We ran r²SCAN + spin-orbit coupling on electron transport in Ag$_2$Bi$_2$O$_2$SeS (space group P4mm) (remark: The undoped crystal's own electrons and holes change the coefficient by 10 μV/K or more up to 10¹⁸ per cm³ at 600 K and up to 10¹⁹ at 900 K, and the second set's often at heavier doping and lower temperature too. Those values hang on the gap, and on giving electrons and holes the same relaxation time. r2SCAN usually makes a gap too narrow. HSE06 gives these bands a gap of 0.92 eV) and found that its Seebeck coefficient at 600 K (doping 1e+18 per cm³) is -399 μV/K, its Seebeck coefficient at 600 K (doping 1e+19 per cm³) is -235 μV/K and its Seebeck coefficient at 600 K (doping 1e+20 per cm³) is -102 μV/K.
We ran HSE06 + spin-orbit coupling on hole transport in CdTe (cadmium telluride) (space group P6$_4$22) and found that its Seebeck coefficient at 600 K (doping 1e+18 per cm³) is 555 μV/K, its Seebeck coefficient at 600 K (doping 1e+19 per cm³) is 358 μV/K, its Seebeck coefficient at 600 K (doping 1e+20 per cm³) is 166 μV/K and its Seebeck coefficient at 600 K (doping 1e+21 per cm³) is 41 μV/K.
When electron transport in LiUO$_2$(AsO$_4$)·4H$_2$O (space group P4/n) is calculated with HSE06 + spin-orbit coupling (remark: The electrons are so heavy that they may hop rather than move in bands, which the calculation assumes), the Seebeck coefficient at 600 K (doping 1e+18 per cm³) is -839 μV/K, the Seebeck coefficient at 600 K (doping 1e+19 per cm³) is -641 μV/K, the Seebeck coefficient at 600 K (doping 1e+20 per cm³) is -442 μV/K and the Seebeck coefficient at 600 K (doping 1e+21 per cm³) is -244 μV/K.
When hole transport in Pb$_8$Zn(BO$_3$)$_6$ (space group R$\bar{3}$) is calculated with r²SCAN + spin-orbit coupling, the Seebeck coefficient at 600 K (doping 1e+18 per cm³) is 742 μV/K, the Seebeck coefficient at 600 K (doping 1e+19 per cm³) is 543 μV/K, the Seebeck coefficient at 600 K (doping 1e+20 per cm³) is 346 μV/K and the Seebeck coefficient at 600 K (doping 1e+21 per cm³) is 153 μV/K.
When hole transport in Sb$_4$Te$_3$ (space group R$\bar{3}$m) is calculated with HSE06 + spin-orbit coupling, the Seebeck coefficient at 600 K (doping 1e+18 per cm³) is 58 μV/K, the Seebeck coefficient at 600 K (doping 1e+19 per cm³) is 110 μV/K, the Seebeck coefficient at 600 K (doping 1e+20 per cm³) is 114 μV/K and the Seebeck coefficient at 600 K (doping 1e+21 per cm³) is 21 μV/K.
We ran r²SCAN + spin-orbit coupling on electrons in Ba2ZrS4 (space group I4/mmm) (remark: The undoped crystal's own electrons and holes change the coefficient by 10 μV/K or more up to 10¹⁸ per cm³ at 900 K, and the second set's often at heavier doping and lower temperature too. Those values hang on the gap, and on giving electrons and holes the same relaxation time. r2SCAN usually makes a gap too narrow. HSE06 gives these bands a gap of 1.35 eV) and found that its Seebeck coefficient at 600 K (doping 1e+18 per cm³) is -512 μV/K, its Seebeck coefficient at 600 K (doping 1e+19 per cm³) is -314 μV/K and its Seebeck coefficient at 600 K (doping 1e+20 per cm³) is -121 μV/K.
When holes in K3NaW2O8 (space group C2/c) is calculated with HSE06 + spin-orbit coupling (remark: The holes are so heavy that they may hop rather than move in bands, which the calculation assumes), the Seebeck coefficient at 600 K (doping 1e+18 per cm³) is 869 μV/K, the Seebeck coefficient at 600 K (doping 1e+19 per cm³) is 670 μV/K, the Seebeck coefficient at 600 K (doping 1e+20 per cm³) is 472 μV/K and the Seebeck coefficient at 600 K (doping 1e+21 per cm³) is 272 μV/K.
We ran r²SCAN + spin-orbit coupling on electron transport in ordered SnSe$_{0.2}$S$_{0.8}$ (space group C2/m) (remark: The undoped crystal's own electrons and holes change the coefficient by 10 μV/K or more up to 10¹⁹ per cm³ at 300 K, up to 10²⁰ at 600 K and up to 10²⁰ at 900 K, and the second set's often at heavier doping and lower temperature too. Those values hang on the gap, and on giving electrons and holes the same relaxation time. r2SCAN usually makes a gap too narrow. HSE06 gives these bands a gap of 0.13 eV) and found that its Seebeck coefficient at 600 K (doping 1e+18 per cm³) is -41 μV/K, its Seebeck coefficient at 600 K (doping 1e+19 per cm³) is -103 μV/K, its Seebeck coefficient at 600 K (doping 1e+20 per cm³) is -155 μV/K and its Seebeck coefficient at 600 K (doping 1e+21 per cm³) is -47 μV/K.